Relaxed structures from a DFT study of Sb at the Σ3 (112)[1-10] symmetric tilt grain boundary in bcc Mo

They can include metastable forms and reference structures, such as a clean host or a free molecule. Learned potentials proposed many of the starting structures, and made any amorphous part.

A periodic cell (119 Mo and 1 Sb atoms), relaxed in r2SCAN with the first 18 atoms held:
120
Lattice="8.9117 0 0 4.4559 8.186 0 0 0 25.8702" pbc="T T T"
Mo 2.228 0.467 0
Mo 6.684 0.467 0
Mo 2.228 3.196 0
Mo 6.684 3.196 0
Mo 6.684 5.924 0
Mo 11.14 5.924 0
Mo 4.456 2.271 1.358
Mo 8.912 2.271 1.358
Mo 4.456 5 1.358
Mo 8.912 5 1.358
Mo 4.456 7.728 1.358
Mo 8.912 7.728 1.358
Mo 4.456 2.271 24.513
Mo 8.912 2.271 24.513
Mo 4.456 5 24.513
Mo 8.912 5 24.513
Mo 4.456 7.728 24.513
Mo 8.912 7.728 24.513
Mo 2.226 1.376 2.61
Mo 6.684 1.376 2.611
Mo 6.684 4.103 2.607
Mo 11.138 4.103 2.608
Mo 6.683 6.833 2.608
Mo 11.139 6.832 2.607
Mo 4.453 0.453 3.893
Mo 8.909 0.453 3.898
Mo 4.454 3.182 3.894
Mo 8.909 3.184 3.894
Mo 4.453 5.908 3.891
Mo 8.909 5.906 3.898
Mo 2.222 2.28 5.173
Mo 6.683 2.28 5.173
Mo 6.68 5.012 5.175
Mo 11.137 5.012 5.174
Mo 6.68 7.735 5.174
Mo 11.136 7.734 5.175
Mo 4.452 1.377 6.463
Mo 8.909 1.379 6.451
Mo 4.453 4.104 6.466
Mo 8.909 4.097 6.477
Mo 4.453 6.836 6.459
Mo 8.909 6.834 6.46
Mo 2.237 0.473 7.744
Mo 6.67 0.473 7.744
Mo 2.219 3.208 7.744
Mo 6.688 3.208 7.745
Mo 6.686 5.925 7.752
Mo 11.132 5.924 7.753
Mo 4.452 2.303 9.025
Mo 8.908 2.295 9.042
Mo 4.453 5.012 9.029
Mo 8.908 5.056 9.04
Mo 4.451 7.73 8.986
Mo 8.909 7.749 9.031
Mo 2.27 1.401 10.29
Mo 6.633 1.402 10.29
Mo 6.679 4.109 10.318
Mo 11.135 4.109 10.32
Mo 6.661 6.833 10.338
Mo 11.152 6.831 10.34
Mo 4.449 0.484 11.567
Sb 8.907 0.511 11.606
Mo 4.449 3.22 11.576
Mo 8.905 3.3 11.57
Mo 4.45 5.859 11.583
Mo 8.906 5.957 11.575
Mo 6.672 2.258 12.95
Mo 2.224 2.26 12.953
Mo 6.682 4.973 12.963
Mo 11.125 4.973 12.964
Mo 6.72 7.679 12.974
Mo 11.088 7.681 12.972
Mo 4.448 0.414 14.293
Mo 8.904 0.426 14.346
Mo 4.448 3.146 14.283
Mo 8.905 3.168 14.309
Mo 4.448 5.879 14.323
Mo 8.904 5.887 14.304
Mo 2.225 1.341 15.569
Mo 6.673 1.341 15.569
Mo 2.219 4.066 15.565
Mo 6.679 4.065 15.564
Mo 6.679 6.787 15.562
Mo 11.13 6.787 15.563
Mo 4.45 2.253 16.832
Mo 8.906 2.257 16.845
Mo 4.451 4.981 16.843
Mo 8.906 4.984 16.848
Mo 4.45 7.716 16.841
Mo 8.907 7.715 16.841
Mo 2.224 0.439 18.124
Mo 6.678 0.439 18.125
Mo 2.223 3.169 18.126
Mo 6.68 3.168 18.125
Mo 6.676 5.897 18.124
Mo 11.137 5.897 18.125
Mo 4.451 1.35 19.411
Mo 8.907 1.346 19.411
Mo 4.452 4.075 19.409
Mo 8.907 4.077 19.41
Mo 4.452 6.805 19.415
Mo 8.907 6.806 19.412
Mo 2.223 2.259 20.7
Mo 6.68 2.259 20.7
Mo 6.681 4.988 20.703
Mo 11.135 4.989 20.703
Mo 6.68 7.716 20.702
Mo 11.136 7.716 20.702
Mo 4.453 0.439 21.977
Mo 8.909 0.44 21.979
Mo 4.453 3.168 21.978
Mo 8.909 3.166 21.979
Mo 4.453 5.895 21.977
Mo 8.908 5.894 21.978
Mo 2.227 1.367 23.263
Mo 6.683 1.367 23.263
Mo 6.682 4.095 23.262
Mo 11.139 4.095 23.262
Mo 6.683 6.825 23.263
Mo 11.138 6.825 23.263

A periodic cell (119 Mo and 1 Sb atoms), relaxed in r2SCAN with the first 18 atoms held:
120
Lattice="8.9117 0 0 4.4559 8.186 0 0 0 25.8702" pbc="T T T"
Mo 2.228 0.467 0
Mo 6.684 0.467 0
Mo 2.228 3.196 0
Mo 6.684 3.196 0
Mo 6.684 5.924 0
Mo 11.14 5.924 0
Mo 4.456 2.271 1.358
Mo 8.912 2.271 1.358
Mo 4.456 5 1.358
Mo 8.912 5 1.358
Mo 4.456 7.728 1.358
Mo 8.912 7.728 1.358
Mo 4.456 2.271 24.513
Mo 8.912 2.271 24.513
Mo 4.456 5 24.513
Mo 8.912 5 24.513
Mo 4.456 7.728 24.513
Mo 8.912 7.728 24.513
Mo 2.227 1.372 2.608
Mo 6.683 1.371 2.61
Mo 6.682 4.101 2.608
Mo 11.139 4.1 2.607
Mo 6.683 6.83 2.609
Mo 11.138 6.829 2.608
Mo 4.453 0.447 3.892
Mo 8.909 0.446 3.891
Mo 4.454 3.175 3.894
Mo 8.909 3.175 3.893
Mo 4.452 5.902 3.893
Mo 8.91 5.902 3.892
Mo 2.223 2.268 5.171
Mo 6.68 2.27 5.172
Mo 6.68 4.999 5.171
Mo 11.136 5 5.172
Mo 6.68 7.724 5.168
Mo 11.135 7.725 5.174
Mo 4.452 1.363 6.461
Mo 8.908 1.363 6.46
Mo 4.45 4.093 6.459
Mo 8.91 4.093 6.459
Mo 4.455 6.826 6.458
Mo 8.906 6.825 6.459
Mo 2.225 0.457 7.743
Mo 6.681 0.456 7.747
Mo 2.225 3.187 7.739
Mo 6.68 3.188 7.751
Mo 6.681 5.912 7.754
Mo 11.136 5.912 7.759
Mo 4.461 2.282 9.019
Mo 8.897 2.282 9.018
Mo 4.447 5.018 9.019
Mo 8.912 5.017 9.018
Mo 4.45 7.738 9.036
Mo 8.909 7.739 9.036
Mo 2.221 1.354 10.275
Mo 6.678 1.354 10.32
Mo 6.678 4.087 10.317
Mo 11.134 4.092 10.295
Mo 6.678 6.801 10.315
Mo 11.134 6.83 10.319
Mo 4.478 3.202 11.544
Mo 8.875 3.204 11.546
Mo 4.45 0.446 11.579
Mo 8.903 0.446 11.577
Mo 4.441 5.916 11.572
Mo 8.912 5.915 11.572
Sb 2.22 2.2 12.936
Mo 6.676 2.251 12.939
Mo 6.674 4.972 12.938
Mo 11.13 5.026 12.938
Mo 6.675 7.599 12.939
Mo 11.133 7.724 12.938
Mo 4.449 0.436 14.294
Mo 8.903 0.436 14.295
Mo 4.478 3.192 14.327
Mo 8.874 3.192 14.326
Mo 4.441 5.905 14.299
Mo 8.911 5.907 14.3
Mo 2.22 1.348 15.598
Mo 6.677 1.348 15.553
Mo 6.677 4.082 15.556
Mo 11.132 4.084 15.578
Mo 6.677 6.795 15.559
Mo 11.133 6.823 15.554
Mo 4.449 7.731 16.837
Mo 8.909 7.732 16.837
Mo 4.461 2.275 16.854
Mo 8.896 2.275 16.854
Mo 4.447 5.011 16.854
Mo 8.911 5.01 16.854
Mo 2.224 0.452 18.129
Mo 6.68 0.45 18.125
Mo 2.225 3.181 18.133
Mo 6.679 3.182 18.122
Mo 6.68 5.906 18.119
Mo 11.135 5.906 18.112
Mo 4.452 1.359 19.411
Mo 8.908 1.359 19.411
Mo 4.45 4.089 19.413
Mo 8.909 4.089 19.412
Mo 4.454 6.822 19.414
Mo 8.906 6.821 19.413
Mo 2.224 2.265 20.7
Mo 6.681 2.268 20.701
Mo 6.681 4.997 20.701
Mo 11.136 4.998 20.701
Mo 6.68 7.722 20.705
Mo 11.136 7.723 20.698
Mo 4.454 0.444 21.979
Mo 8.909 0.444 21.98
Mo 4.454 3.173 21.977
Mo 8.909 3.173 21.978
Mo 4.453 5.9 21.979
Mo 8.91 5.9 21.979
Mo 2.227 1.371 23.263
Mo 6.683 1.369 23.262
Mo 6.683 4.098 23.264
Mo 11.139 4.098 23.263
Mo 6.683 6.828 23.262
Mo 11.139 6.827 23.263

A periodic cell (119 Mo and 1 Sb atoms), relaxed in r2SCAN with the first 18 atoms held:
120
Lattice="8.9117 0 0 4.4559 8.186 0 0 0 25.8702" pbc="T T T"
Mo 2.228 0.467 0
Mo 6.684 0.467 0
Mo 2.228 3.196 0
Mo 6.684 3.196 0
Mo 6.684 5.924 0
Mo 11.14 5.924 0
Mo 4.456 2.271 1.358
Mo 8.912 2.271 1.358
Mo 4.456 5 1.358
Mo 8.912 5 1.358
Mo 4.456 7.728 1.358
Mo 8.912 7.728 1.358
Mo 4.456 2.271 24.513
Mo 8.912 2.271 24.513
Mo 4.456 5 24.513
Mo 8.912 5 24.513
Mo 4.456 7.728 24.513
Mo 8.912 7.728 24.513
Mo 2.227 1.367 2.612
Mo 6.683 1.37 2.61
Mo 6.683 4.099 2.609
Mo 11.139 4.1 2.611
Mo 6.683 6.824 2.604
Mo 11.139 6.824 2.615
Mo 4.452 0.442 3.896
Mo 8.911 0.442 3.895
Mo 4.451 3.173 3.893
Mo 8.913 3.173 3.893
Mo 4.455 5.905 3.895
Mo 8.907 5.904 3.895
Mo 2.225 2.266 5.16
Mo 6.68 2.264 5.176
Mo 6.681 4.992 5.18
Mo 11.137 4.984 5.186
Mo 6.682 7.722 5.175
Mo 11.136 7.719 5.173
Mo 4.465 1.359 6.454
Mo 8.897 1.359 6.454
Mo 4.445 4.095 6.455
Mo 8.917 4.095 6.456
Mo 4.447 6.81 6.462
Mo 8.916 6.81 6.461
Mo 2.225 0.431 7.691
Mo 6.682 0.436 7.751
Mo 2.226 3.176 7.761
Mo 6.681 3.184 7.753
Mo 6.681 5.891 7.753
Mo 11.137 5.931 7.762
Mo 4.507 2.291 9.003
Mo 8.854 2.292 9.003
Mo 4.457 5.003 9.033
Mo 8.904 5.003 9.033
Mo 4.46 7.728 9.048
Mo 8.901 7.728 9.047
Sb 2.224 1.348 10.347
Mo 6.679 1.341 10.325
Mo 6.679 4.071 10.334
Mo 11.135 4.141 10.313
Mo 6.679 6.74 10.33
Mo 11.136 6.794 10.326
Mo 4.508 0.407 11.619
Mo 8.848 0.406 11.616
Mo 4.447 3.168 11.576
Mo 8.909 3.167 11.577
Mo 4.445 5.89 11.598
Mo 8.91 5.891 11.597
Mo 6.676 4.963 12.943
Mo 11.133 7.713 12.946
Mo 2.221 2.288 12.991
Mo 6.676 2.266 12.954
Mo 11.131 4.991 12.956
Mo 6.675 7.695 12.957
Mo 4.447 0.469 14.315
Mo 8.907 0.47 14.314
Mo 4.45 3.197 14.305
Mo 8.903 3.199 14.305
Mo 4.442 5.919 14.307
Mo 8.91 5.92 14.306
Mo 6.677 6.828 15.537
Mo 2.222 1.367 15.566
Mo 6.678 1.361 15.553
Mo 6.678 4.091 15.56
Mo 11.133 4.091 15.565
Mo 11.134 6.822 15.564
Mo 4.452 2.29 16.845
Mo 8.907 2.291 16.845
Mo 4.455 5.02 16.843
Mo 8.903 5.019 16.843
Mo 4.453 7.747 16.841
Mo 8.905 7.747 16.841
Mo 2.224 0.461 18.12
Mo 6.68 0.463 18.122
Mo 2.224 3.192 18.122
Mo 6.68 3.191 18.122
Mo 6.679 5.92 18.124
Mo 11.136 5.92 18.123
Mo 4.452 1.369 19.412
Mo 8.908 1.368 19.412
Mo 4.452 4.098 19.411
Mo 8.908 4.099 19.411
Mo 4.452 6.826 19.412
Mo 8.909 6.826 19.411
Mo 2.224 2.275 20.699
Mo 6.681 2.276 20.699
Mo 6.681 5.005 20.697
Mo 11.137 5.004 20.7
Mo 6.681 7.733 20.699
Mo 11.136 7.732 20.699
Mo 4.454 0.45 21.977
Mo 8.91 0.45 21.977
Mo 4.454 3.179 21.977
Mo 8.909 3.179 21.977
Mo 4.454 5.907 21.976
Mo 8.909 5.907 21.977
Mo 2.227 1.373 23.262
Mo 6.683 1.373 23.262
Mo 6.683 4.101 23.263
Mo 11.139 4.101 23.262
Mo 6.684 6.829 23.262
Mo 11.139 6.83 23.262

A slab (119 Mo and 1 Sb atoms), relaxed in r2SCAN with the first 18 atoms held:
120
Lattice="8.9117 0 0 4.4559 8.186 0 0 0 37.14" pbc="T T F"
Mo 4.454 2.361 16.59
Mo 8.91 2.361 16.59
Mo 4.454 5.09 16.59
Mo 8.91 5.09 16.59
Mo 4.454 7.818 16.59
Mo 8.91 7.818 16.59
Mo 2.226 0.507 17.919
Mo 6.682 0.507 17.919
Mo 2.226 3.236 17.919
Mo 6.682 3.236 17.919
Mo 6.682 5.965 17.919
Mo 11.138 5.965 17.919
Mo 4.454 2.205 19.281
Mo 8.91 2.205 19.281
Mo 4.454 4.934 19.281
Mo 8.91 4.934 19.281
Mo 4.454 7.663 19.281
Mo 8.91 7.663 19.281
Mo 4.452 0.482 6.511
Mo 8.908 0.482 6.511
Mo 4.452 3.211 6.511
Mo 8.908 3.211 6.511
Mo 4.452 5.94 6.511
Mo 8.908 5.939 6.511
Mo 2.225 1.407 7.586
Mo 6.68 1.407 7.586
Mo 6.68 4.136 7.586
Mo 11.136 4.136 7.586
Mo 6.681 6.864 7.586
Mo 11.136 6.864 7.586
Mo 4.454 2.393 8.879
Mo 8.91 2.393 8.879
Mo 4.454 5.121 8.879
Mo 8.91 5.121 8.879
Mo 4.454 7.85 8.879
Mo 8.91 7.85 8.879
Mo 2.227 0.547 10.158
Mo 6.683 0.547 10.158
Mo 2.227 3.276 10.158
Mo 6.683 3.276 10.158
Mo 6.683 6.004 10.158
Mo 11.138 6.004 10.158
Mo 4.455 1.451 11.486
Mo 8.91 1.451 11.486
Mo 4.455 4.179 11.486
Mo 8.91 4.179 11.486
Mo 4.454 6.908 11.486
Mo 8.91 6.908 11.486
Mo 2.226 2.341 12.752
Mo 6.682 2.341 12.752
Mo 6.682 5.07 12.752
Mo 11.138 5.07 12.752
Mo 6.682 7.799 12.752
Mo 11.138 7.799 12.752
Mo 4.455 0.536 14.035
Mo 8.91 0.536 14.034
Mo 4.455 3.265 14.034
Mo 8.91 3.265 14.034
Mo 4.454 5.993 14.035
Mo 8.911 5.993 14.035
Mo 2.226 1.451 15.311
Mo 6.683 1.451 15.311
Mo 6.682 4.18 15.311
Mo 11.138 4.18 15.311
Mo 6.683 6.909 15.311
Mo 11.138 6.908 15.311
Mo 2.226 1.328 20.532
Mo 6.682 1.326 20.534
Mo 2.226 4.054 20.535
Mo 6.681 4.056 20.533
Mo 6.682 6.787 20.538
Mo 11.137 6.785 20.534
Mo 4.454 0.403 21.829
Mo 8.909 0.402 21.829
Mo 4.453 3.128 21.833
Mo 8.91 3.128 21.833
Mo 4.451 5.856 21.83
Mo 8.911 5.856 21.83
Mo 2.225 2.225 23.111
Mo 6.682 2.231 23.104
Mo 6.681 4.957 23.1
Mo 11.138 4.96 23.104
Mo 6.682 7.684 23.096
Mo 11.137 7.686 23.105
Mo 4.454 1.306 24.401
Mo 8.91 1.305 24.401
Mo 4.451 4.037 24.396
Mo 8.913 4.037 24.396
Mo 4.457 6.772 24.391
Mo 8.907 6.771 24.391
Mo 2.226 0.414 25.678
Mo 6.681 0.412 25.658
Mo 2.226 3.139 25.654
Mo 6.681 3.137 25.666
Mo 6.682 5.871 25.666
Mo 11.137 5.868 25.674
Mo 4.453 2.241 26.985
Mo 8.909 2.242 26.985
Mo 4.446 4.972 26.973
Mo 8.916 4.972 26.972
Mo 4.452 7.701 27.003
Mo 8.91 7.701 27.002
Mo 2.225 1.34 28.237
Mo 6.681 4.078 28.247
Mo 6.681 1.361 28.263
Mo 2.226 4.066 28.269
Mo 6.681 6.774 28.258
Mo 11.137 6.843 28.275
Mo 4.47 3.13 29.538
Mo 8.891 3.132 29.539
Mo 4.436 5.838 29.543
Mo 8.927 5.839 29.543
Mo 4.421 0.388 29.578
Mo 8.94 0.389 29.576
Mo 6.681 2.186 30.63
Mo 6.68 4.869 30.634
Mo 11.136 4.894 30.598
Mo 6.679 7.493 30.634
Mo 11.139 7.691 30.615
Sb 2.224 2.07 31.071

A slab (120 Mo and 1 Sb atoms), relaxed in r2SCAN with the first 18 atoms held:
121
Lattice="8.9117 0 0 4.4559 8.186 0 0 0 37.14" pbc="T T F"
Mo 4.454 2.361 16.59
Mo 8.91 2.361 16.59
Mo 4.454 5.09 16.59
Mo 8.91 5.09 16.59
Mo 4.454 7.818 16.59
Mo 8.91 7.818 16.59
Mo 2.226 0.507 17.919
Mo 6.682 0.507 17.919
Mo 2.226 3.236 17.919
Mo 6.682 3.236 17.919
Mo 6.682 5.965 17.919
Mo 11.138 5.965 17.919
Mo 4.454 2.205 19.281
Mo 8.91 2.205 19.281
Mo 4.454 4.934 19.281
Mo 8.91 4.934 19.281
Mo 4.454 7.663 19.281
Mo 8.91 7.663 19.281
Mo 4.452 0.484 6.511
Mo 8.908 0.484 6.511
Mo 4.452 3.213 6.511
Mo 8.908 3.213 6.511
Mo 4.452 5.941 6.511
Mo 8.908 5.941 6.511
Mo 2.224 1.409 7.586
Mo 6.68 1.409 7.586
Mo 6.68 4.137 7.586
Mo 11.136 4.137 7.586
Mo 6.68 6.866 7.586
Mo 11.136 6.866 7.586
Mo 4.454 2.394 8.879
Mo 8.91 2.394 8.879
Mo 4.454 5.122 8.879
Mo 8.91 5.122 8.879
Mo 4.454 7.851 8.879
Mo 8.91 7.851 8.879
Mo 2.226 0.548 10.158
Mo 6.682 0.548 10.158
Mo 2.226 3.277 10.158
Mo 6.682 3.277 10.158
Mo 6.682 6.005 10.158
Mo 11.138 6.005 10.158
Mo 4.454 1.451 11.486
Mo 8.91 1.451 11.486
Mo 4.454 4.18 11.486
Mo 8.91 4.18 11.486
Mo 4.454 6.909 11.486
Mo 8.91 6.909 11.486
Mo 2.226 2.342 12.752
Mo 6.682 2.342 12.752
Mo 6.682 5.071 12.752
Mo 11.138 5.071 12.752
Mo 6.682 7.799 12.752
Mo 11.138 7.799 12.752
Mo 4.454 0.536 14.035
Mo 8.91 0.536 14.035
Mo 4.454 3.265 14.035
Mo 8.91 3.265 14.035
Mo 4.454 5.994 14.034
Mo 8.91 5.994 14.035
Mo 2.226 1.452 15.311
Mo 6.682 1.452 15.311
Mo 6.682 4.18 15.311
Mo 11.138 4.18 15.311
Mo 6.682 6.909 15.311
Mo 11.138 6.909 15.311
Mo 2.226 1.326 20.534
Mo 6.682 1.327 20.534
Mo 2.226 4.056 20.535
Mo 6.682 4.056 20.535
Mo 6.682 6.784 20.535
Mo 11.137 6.784 20.535
Mo 4.453 0.398 21.831
Mo 8.909 0.399 21.832
Mo 4.454 3.127 21.832
Mo 8.909 3.129 21.83
Mo 4.453 5.857 21.832
Mo 8.91 5.858 21.834
Mo 2.225 2.229 23.103
Mo 6.682 2.229 23.103
Mo 6.683 4.957 23.101
Mo 11.136 4.957 23.1
Mo 6.682 7.686 23.105
Mo 11.137 7.686 23.105
Mo 4.454 1.304 24.399
Mo 8.909 1.314 24.393
Mo 4.453 4.032 24.396
Mo 8.91 4.035 24.399
Mo 4.454 6.763 24.394
Mo 8.909 6.764 24.401
Mo 2.226 0.413 25.663
Mo 6.68 0.413 25.663
Mo 2.226 3.142 25.665
Mo 6.681 3.143 25.664
Mo 6.69 5.867 25.666
Mo 11.128 5.867 25.665
Mo 4.453 2.232 26.99
Mo 8.908 2.239 26.997
Mo 4.453 4.968 26.983
Mo 8.909 4.96 27.007
Mo 4.453 7.683 26.953
Mo 8.909 7.691 27.008
Mo 2.229 1.354 28.255
Mo 6.678 1.354 28.255
Mo 2.225 4.083 28.269
Mo 6.681 4.083 28.269
Mo 6.687 6.814 28.267
Mo 11.132 6.813 28.267
Mo 8.908 0.335 29.472
Mo 4.452 3.12 29.539
Mo 4.452 5.818 29.534
Mo 4.453 0.362 29.599
Mo 8.908 3.116 29.619
Mo 8.907 5.847 29.583
Mo 2.244 2.205 30.639
Mo 6.662 2.205 30.639
Mo 6.652 4.93 30.653
Mo 11.165 4.932 30.653
Mo 6.638 7.631 30.68
Mo 11.178 7.628 30.681
Sb 8.909 1.259 32.107
